Simulation summary

We ran PBE0-D3(BJ) on r2SCAN+rVV10 geometries on one He atom in InGaZnO4 with an amorphous structure (one cell's bottleneck, 1 Ga/2 In/1 Zn/4 O ring, center 1.52 Å from nearest pristine-glass atom, min. contact 2.07 Å (He–O)) (remark: not checked against measurements; a learned potential made the glass) and found that its permeation activation energy E_P (maximum along the most favorable pathway through the glass, measured from the free gas) is 1.52 eV and its bottleneck energy of the easiest diffusion path through the glass, relative to the most stable site is 1.17 eV.
When sigma-9 (114)[1-10] symmetric tilt grain boundary in bcc W containing Mo (solute at the most compressed W site of the GB, 1 atom per 0.85 nm²) is calculated with r²SCAN (remark: this method missed its lab check), the energy of the segregated solute minus that of the solute on a substitutional site in bulk W is -0.03 eV.
When the aqueous cleavage of the Hf-O bond of Hf(OH)3-OTi(OH)3 (a cluster model of doped or mixed HfO2) by H2O2 (keeping its O-O bond) (3 additional explicit water molecules, 1 M etchant, pathway in which the metal first binds the incoming group) is calculated with ωB97M-V/C-PCM//B3LYP-D4 (remark: this method missed its lab check; includes the metal's uptake of water; the metal may hold too few waters; forms with a further bridge, which can be much lower, were left out), the ΔG of the product complex vs. separated reactants (25 °C) is -37.3 kJ/mol.
When the H-transfer step from adsorbed AlH2Br to the Mo(110) surface, AlH2Br* → AlHBr* + H* is calculated with harmonic transition-state theory on rev-vdW-DF2 (remark: this method missed its lab check on barriers; a bond is so stretched that an adsorbate may be little more than its pieces), the log10 of the site-normalized backward rate constant in s⁻¹ at unit coverages, 300 °C is 10.3.
We ran r2SCAN+rVV10 on F adsorbed on clean NiAl(110), coverage 8.7 nm⁻² (surface unit cell of 0.92 nm²) (remark: a rebuilt layer, which a real surface needn't reach) and found that its number of severed backbonds in the slab cell is 33.
When a Zr vacancy paired with a F atom occupying an O lattice site (VZr–FO) in hafnium zirconium oxide (HfZrO4) (Pc) (polar orthorhombic phase, Hf and Zr in alternate (001) planes, charge -1, on the O site with 2 Hf at 2.04 to 2.13 Å and 1 Zr at 2.17 Å, atom: O with 1 O at 1.49 Å and 1 Hf at 2.12 Å, 1.7 Å from the defect) is calculated with r2SCAN ΔSCF (remark: such values missed their lab check), the O 1s binding energy shift with respect to the corresponding site in the pristine bulk is 1.32 eV, the O 1s BE shift referenced to the mean over O sites in the pristine host is 1.10 eV, the initial-state component of the oxygen 1s XPS chemical shift, referenced to the same crystallographic site in the defect-free host is 1.08 eV and the core-hole screening component of the oxygen 1s XPS chemical shift vs. the same crystallographic site in the defect-free crystal is 0.24 eV.
We ran scalar-relativistic MP2 on an isolated pair of neutral Cs and Re atoms (lowest electronic state found, relative to the separate atoms) (remark: not checked against measurements; lacks spin-orbit coupling, which matters here; less sure, as one determinant describes the pair poorly) and found that its interaction potential at an internuclear distance of 2 Å is 5.059 eV, its interaction potential at an internuclear distance of 2.2 Å is 2.629 eV, its interaction potential at an internuclear distance of 2.8 Å is 0.614 eV and its interaction potential at an internuclear distance of 3 Å is 0.594 eV.
When Ce:HfO2 in the antipolar Pbca phase, 25 cation% Ce (σ = 0, single SQS configuration, Hf24Ce8O64) is calculated with GGA-PBEsol (remark: not checked against measurements), the energy difference from the polar Pca2_1 phase, E − E(Pca2_1) is 0.0 meV per formula unit.
When TaSn2 (Fddd) (r2SCAN structure, axes a < b < c) is calculated with HSE06 + Boltzmann transport with a constant mean free path (remark: the same calculation in r2SCAN missed its lab check), the ordinary low-field Hall coefficient R_H for B ∥ a at 295 K (negative for electrons) is -4.32 ×10⁻¹⁰ m³/C, the ordinary Hall coefficient R_0 at 295 K in a weak field parallel to b (negative for electron-like carriers) is 0.088 ×10⁻¹⁰ m³/C, the weak-field ordinary Hall constant at 295 K for a c-axis field (positive if hole-like) is 2.40 ×10⁻¹⁰ m³/C and the ordinary R_H at 295 K (low-field limit, directional average, negative if electron-like) is -0.610 ×10⁻¹⁰ m³/C.
We ran r2SCAN ΔSCF on N on O's site next to interstitial H in monoclinic ZrO2 (P21/c) (charge 0, on the O site with 3 Zr at 2.05 to 2.16 Å, atom: Zr with 6 O at 2.09 to 2.23 Å, 1 N at 2.13 Å and 1 H at 2.39 Å, 2.1 Å from the defect) (remark: such values missed their lab check, which had only other elements) and found that its Zr 3d binding energy shift with respect to the pristine bulk is -0.24 eV, its Zr 3d BE shift due to initial-state effects, relative to the perfect lattice is -0.17 eV and its final-state term of the Zr 3d CLS (referenced to the defect-free bulk) is -0.07 eV.
When La,Nb-codoped polar orthorhombic ZrO2 (Pca2₁) with 6.25% La and 6.25% Nb on the cation sites (zero stress, single Zr28La2Nb2O64 SQS, homogeneous polarization switching via the tetragonal phase) is calculated with r2SCAN+rVV10 (remark: this method missed its lab check; probably an upper bound; real films switch at far lower fields), the intrinsic switching field from the maximum slope of the energy path, forward is 7.0 MV/cm and the intrinsic E_c from the steepest slope of the path (backward) is 7.7 MV/cm.
When aqueous [Cd(HPO4)(H2O)5] (distorted octahedral, singlet, ligand bound by 1 phosphoryl O, protonated at phosphoryl O; ligand, in any protonation state: phosphate) is calculated with ωB97M-V/SMD//B3LYP-D4 with no outer waters, the IAO partial charge of Cd is 1.59 e, the IAO charge on the HPO4 ligand is -1.68 e, the mean IAO fragment charge per aquo ligand is 0.02 e and the max q_IAO(H) is 0.434 e.
We ran rev-vdW-DF2 on the cyclic fragment cyclo[C(CH3)(SiH2)CHCHCHCH] on the Si-terminated PtSi(011) slab (cell axes b < a < c) and found that its net Bader charge of the adsorbate is -0.70 e, its ΔΦ (after minus before adsorption) at one adsorbate per 1.58 nm² is -0.42 eV and its highest harmonic vibrational frequency of the adsorbate is 3102 cm^-1.
We ran rev-vdW-DF2 on decomposition of adsorbed CHC(C)O to adsorbed CCO and adsorbed CH on the Cu(111) surface (remark: not checked against measurements) and found that its energy of reaction with all species adsorbed separately is -0.78 eV.
We ran r2SCAN+rVV10 on the etch step *TiCl + *O + HF(g) + HF(g) → *TiCl-F + *O-H + HF(g) (HF splitting its H-F bond over TiCl and O, with a second HF as the proton's relay) on chlorinated rutile TiO2(110), with 2.6 terminal Cl and 2.6 bridging Cl per nm² (1.15 nm² cell) (remark: includes the strain of a crowded layer; other bonds change too; sensitive to the slab's thickness; the product isn't quite the equation's) and found that its ZPVE correction to ΔE_rxn (separated products relative to separated reactants) is 0.09 eV.
We ran PBE0-D3(BJ) on the gas-phase reaction AlF3(NH3) → AlF3 + NH3 and found that its Al-N bond length to the leaving ligand in the reactant is 1.994 Å, its total Wiberg-Mayer bond index to the leaving ligand is 0.40, its k_rel (relaxed force constant) of the bond undergoing dissociation is 150 N/m, its QTAIM charge of the leaving ligand in the reactant is 0.06 e and its vertical bond dissociation energy, electronic energy only is 206 kJ/mol.